Calculations on substitutional Sc on the Si site at the C core of the vacancy Frank partial in hexagonal silicon carbide (SiC) [P63mc, hexagonal] (polytype 4H, Burgers vector b = 1/4[0001], line sense ⟨11-20⟩, fault lying in (0001), best core structure located, defects 12.3 Å apart along the core) with r2SCAN (remark: this method missed its lab check in Si; the clean core has a lower form, which was corrected for) yield a binding energy to the dislocation (positive if they attract, charge -1) of 2.43 eV and a binding energy to the dislocation (positive if they attract, charge 0) of 3.33 eV.